DFT results

GGA-PBEsol gives hexagonal KBaSb (potassium barium antimonide) (P63/mmc) a G_Hill of 14.36 GPa, an E_Hill of 36.14 GPa, a C11 of 45.55 GPa, a C12 of 25.12 GPa, a C13 of 9.18 GPa and a C33 of 47.82 GPa.
LDA predicts that hexagonal Mn2Co2SiGe (P-6m2) (1:1 superlattice) has a compression modulus of 231 GPa.
MACE-MPA-0 (machine-learned potential) gives orthorhombic Ca-Co-Ga compound CaCo2Ga2 (Fddd) a volume per atom of 17.5 A^3/atom.
evGW@r2SCAN gives orthorhombic potassium sodium niobate (Pmma) (2:2 superlattice) (remark: doubtful: differences from other cells or methods may come from unequal k-meshes, smearings or other settings) a calculated band gap of 3.19 eV.
r2SCAN+rVV10 predicts that a 2D form of chromium sulfide chloride (bilayer, parallel stacking, Cl over Cr) has an a-axis lattice constant of 3.420 angstrom, a mean distance to the closest neighbouring atom of 2.379 angstrom, a vertical height h between the lowest and highest atoms of 8.641 angstrom and a spacing d between monolayer centers in the bilayer of 5.906 angstrom.
evGW0@PBEsol predicts that BeMg2SSe2 (Imm2) has a calculated band gap of 4.28 eV.
GGA-PBEsol predicts that monoclinic Hg2Ge2SeS (P21/m) (2:2 superlattice) has an avg. distance from S to its 4 NNs of 2.606 angstrom.
evGW0@r2SCAN predicts that monoclinic Ba2CPNI2 (Cm) has an energy at which optical absorption first reaches 10 per micrometre of 4.769 eV, a R(589 nm) of 10.48 %, a RI at 589 nm of 1.958, an optical extinction coefficient at a wavelength of 589 nm of 0.000, a RI at 193 nm of 2.232 and an optical extinction coefficient at a wavelength of 193 nm of 0.588.
HSE predicts that trigonal SnPbMg2Se2Te2 (P3m1) (2:2 superlattice) has a CBM effective mass of 0.37 mₑ.
GGA-PBEsol predicts that monoclinic Co-Ag-Cu compound CoAgCu4 (C2/m) (2:2 superlattice) has a near-Fermi-level density of states (DOS, window half-width ≈ 0.4 eV) of 0.683 states/eV per atom, a spin polarisation in the vicinity of the Fermi level of -51.32 % and a largest single-site spin moment (m_max) of 1.576 Bohr magnetons.
PET-OMat-S (machine-learned potential) gives Fe2Pt3Ni (P4/mmm) a volume per atom of 13.8 A^3/atom.
MACE-MPA-0 (machine-learned potential) gives orthorhombic Ba-Mg-Co compound BaMg2Co (Cmcm) a G_Hill of 21.20 GPa, an E_Hill of 52.13 GPa, a highest zone-center phonon frequency of the computed cell of 253.0 cm⁻¹, a Poisson's ratio (Voigt–Reuss–Hill average) of 0.229, an isotropic aggregate V_P of 3.960 km/s and a transverse elastic wave velocity in the polycrystal of 2.346 km/s.